Computed values

Formula  Space group  System  Method  Remark  Result
amorphous GeSe  -  reaction Ge-Se + H2O → Ge-OH + H-Se of one molecule with one Ge-Se bond, lowest found in a search over such bonds  r²SCAN on r²SCAN+rVV10 geometries  the same calculation in r2SCAN+rVV10 missed its lab check on reaction energies; a learned potential made the glass  reaction energy relative to the gas-phase molecule and the pristine glass (negative = exothermic) 0.09 eV
luzonite-type Ga₀.₇₅Al₀.₂₅As  -  Sb_Al, an ordered alloy  HSE  -  ZPL (h⁺ capture at q = +1) 0.92 eV; lattice relaxation energy for hole capture by the +1 charge state 0.20 eV; mean energy of the phonons coupled to hole capture by a centre of charge +1 24 meV; lower bound on the Huang–Rhys factor S for hole capture in charge state +1 8.5; classical activation barrier to radiationless hole capture at a centre of charge +1 0.63 eV; emission peak energy for radiative hole capture in charge state +1 0.72 eV
TiN  No. 225  (100) cleavage through a layer of substitutional Ta on Ti sites, 2.79 Ta per nm² or 1 per 4 primitive cells of the plane, neutral cell, cut between atomic planes 2.12 Å apart, with Ti and N outermost on both sides  r²SCAN  not checked against measurements  change in unrelaxed cleavage energy per Ta atom with respect to the pristine crystal -0.08 eV; theoretical cohesive strength for rigid-block separation 32.3 GPa; relative shift of the maximum traction from the pure-crystal value 0.9 %
Zn at the fcc Rh Σ9 (221)[11̄0] symmetric tilt GB  -  one solute atom per 0.87 nm²  r²SCAN  not checked against measurements; the host has moments that may be an artifact  free-surface segregation energy, ΔE_seg^FS, relative to substitutional solute in bulk Rh, with the solute where cleavage leaves it (negative = segregation favored) -0.52 eV
ordered Hf₀.₅Zr₀.₅O₂  No. 7  nearest-neighbor V_O–Ta_Hf pair, polar orthorhombic phase, Hf and Zr in alternate (001) planes, charge 0, spin 1/2, on the O site with 2 Hf and 2 Zr at a mean 2.19 Å, about C1 symmetry, nucleus: O with 2 Hf at 2.03 to 2.13 Å and 1 Zr at 2.16 Å, 3.5 Å from the atom with the most spin  DD-PBE0 on HSE06 geometries  -  isotropic hyperfine parameter a for ¹⁷O -4.11 MHz; uniaxial hyperfine constant b of the oxygen-17 nucleus (A∥ = a + 2b) -1.56 MHz; ¹⁷O quadrupole coupling constant 1.35 MHz; spin-up minus spin-down electron count in the atom's Voronoi cell 0.017 electrons
HBr adsorbed on β-Si3N4(0001) with 6.0 Si-H and 6.0 NH per nm²  -  coverage 0.67 per nm², reacted: split into Br (unbound) and H (on N), 1 Br-H bond opened  RPBE-D3//r²SCAN+rVV10  not checked against measurements; other products may be lower  ΔE_ads, reactive, from the gas phase (exothermic < 0) -0.69 eV
solid Hg(S2CNMe2)2  -  molecular crystal, space group C2/c, 2 formula units per primitive cell  rev-vdW-DF2  this method missed its lab check on differences between like compounds; probably too high, as the crystal has no thermal expansion or disorder; a very soft mode may overstate the entropy and pressure  entropy change from crystal to vapour at 298 K and a pressure of 1 bar 262 J/(mol K)
amorphous In-Ga-Zn oxide (In:Ga:Zn = 2:1:3)  -  In atom (bonded to 6 O; to 5 O without the defect; 3.62 Å from the defect) at interstitial H (charge -1; as H on metal; nearest metals Zn at 1.7 Å, In at 1.9 Å, Zn at 2.9 Å, Zn at 3.4 Å and Ga at 3.5 Å)  LAK on r²SCAN geometries  such values missed their lab check, which had only other elements; a learned potential made the glass; usually not the lowest form at this charge; includes a lasting rearrangement of the glass  C_Q (e²qQ/h) of ¹¹⁵In -219 MHz
RuSi  Pm-3m  under a constant hydrostatic tension of 2 GPa, in shear on (110) along [001], other stresses relaxed, stress and strain counted from the hydrostatic state  r²SCAN  past the first instability in r2SCAN  ΔH_strain at 35% shear strain 308.7 meV/atom
clean (110) surface of W  -  reaction NMe2* + H* → HNMe2 (ligand's removal by adsorbed hydrogen; following HNMe2 → NMe2* + H*), 1.13 nm² cell  transition-state theory on r²SCAN+rVV10  not checked against measurements; the products lie above the transition state  log k (base 10, s⁻¹), 100 °C -9.5; log k (base 10, s⁻¹), 200 °C -4.5; log k (base 10, s⁻¹), 300 °C -1.3; log k (base 10, s⁻¹), 400 °C 1.0
single W adatom on Mo(110) with 0.25 ML Ru substituted into the top layer  -  -  r²SCAN+rVV10  the added element's arrangement is assumed  adatom–Mo bond length (shortest) at the lowest-barrier diffusion transition state 2.31 Å; height above the topmost atom of the clean surface at the saddle point of the lowest-barrier hop 1.77 Å; q_Bader at the saddle point of the easiest hop -0.10 e; absolute Hirshfeld spin moment of the adatom at the saddle point of the easiest hop 0.00 μ_B
initially clean rutile SnO₂(110) with 2.3 O atoms per nm² each replaced by 2 Br atoms  -  1.29 nm² cell  HSE06//r²SCAN+rVV10  sensitive to the slab's thickness  energy of the highest occupied electronic state in the slab's upper half, with the vacuum level at zero -7.87 eV; E_LUMO − E_vac for the upper half of the slab -5.50 eV